{"formula": "tetragonal CdLiPS4", "sg": "I-4, No. 82", "xc": "r2SCAN meta-GGA", "remark": "without LO-TO splitting", "highest Γ-point phonon frequency [cm^-1]": 550}
{"formula": "monoclinic Cl2NbO", "sg": "C2, No. 5", "xc": "rev-vdW-DF2", "magnetic moment per atom [Bohr magnetons per atom]": 0.00}
{"formula": "tetragonal Cl2MoNbZr2", "sg": "P4mm, No. 99", "xc": "vdW-DF3-opt2", "E_form [eV/atom]": -0.79}
{"formula": "Tl2BiF7", "sg": "Cm", "xc": "r2SCAN meta-GGA", "theoretical direct band gap [eV]": 3.16}
{"formula": "monoclinic O5TeW", "sg": "P2_1, No. 4", "xc": "r2SCAN meta-GGA", "mass per unit volume [g/cm^3]": 6.04, "energy relative to competing phases [meV per atom]": 16, "cohesion energy [eV/atom]": 5.25}
{"formula": "CuGaSnSe4", "sg": "I-4", "xc": "r2SCAN, averaged at 300 K", "⟨mh*⟩ [mₑ]": 0.91}
{"formula": "trigonal NaO3Ti2", "sg": "P-3m1, No. 164", "xc": "r2SCAN meta-GGA", "net transport spin polarization along the majority-spin direction [%]": 0.0, "lowest plasma frequency ωp along any direction [eV]": 0.17, "plasma frequency maximized over polarization directions [eV]": 2.93, "ρλ [10⁻¹⁶ Ω m²]": 38.6, "resistivity × electron MFP, best axis [10⁻¹⁶ Ω m²]": 25.8, "r.m.s. velocity on the Fermi surface [10⁵ m/s]": 4.40}
{"formula": "monoclinic Ge2P2Se2Zn", "sg": "Pm, No. 6", "xc": "optB86b-vdW", "volume [Å³/atom]": 22.5}
{"formula": "monoclinic BeCN2", "sg": "Pc, No. 7", "xc": "r2SCAN meta-GGA", "effective mass of electrons [mₑ]": 0.57}
{"formula": "orthorhombic F2KN3P2", "sg": "Pmn2_1, No. 31", "xc": "r2SCAN meta-GGA", "theoretical VBM–CBM gap [eV]": 5.40}
{"formula": "ZrTi3H4", "sg": "Pmmm", "case": "element: H", "xc": "a learned potential, harmonic, on a structure that the potential relaxed and DFT didn't", "lowest Γ-point optical phonon frequency from a machine-learned potential (negative if imaginary) [cm^-1]": 109, "highest zone-centre mode wavenumber from an ML force field neglecting LO/TO splitting [cm^-1]": 1445, "phonon ω_min over cell-doubling q (ML potential, < 0 if imaginary) [cm^-1]": 63, "largest imaginary phonon frequency from a machine-learning potential (given as negative, 0 if none) [cm^-1]": 0, "highest phonon frequency from a machine-learned interatomic potential [cm^-1]": 1450, "first moment of the normalised phonon DOS from a machine-learned potential [cm^-1]": 759}
{"formula": "rhombohedral AsP", "sg": "R3m, No. 160", "xc": "r2SCAN meta-GGA", "magnetic moment per atom [Bohr magnetons per atom]": 0.00}
{"formula": "YZn4Al4P8", "sg": "P3m1", "xc": "PBEsol, Reuss's bound at 300 K", "PBEsol-calculated K_Reuss at 300 K [GPa]": 81.4}
{"formula": "rhombohedral F12Mg4Na3Rb", "sg": "R3, No. 146", "xc": "r2SCAN meta-GGA", "mass per unit volume [g/cm^3]": 3.33, "energy relative to competing phases [meV per atom]": 28, "cohesion energy [eV/atom]": 4.56}
{"formula": "trigonal Cu2NaP2Sc", "sg": "P-3m1, No. 164", "xc": "DFT (PBEsol)", "phonon-limited TCR at 300 K [% per K]": 0.38}
{"formula": "cubic Mg2PdSb", "sg": "Fm-3m, No. 225", "case": "wavelength: 633, thickness: 10", "xc": "PBEsol, for the best-conducting or the mean polarisation", "lowest plasmon energy (best-conducting or mean polarization) [eV]": 14.14, "photon energy at which the interband ε2 reaches 1 for the best-conducting or the mean polarization [eV]": 0.38}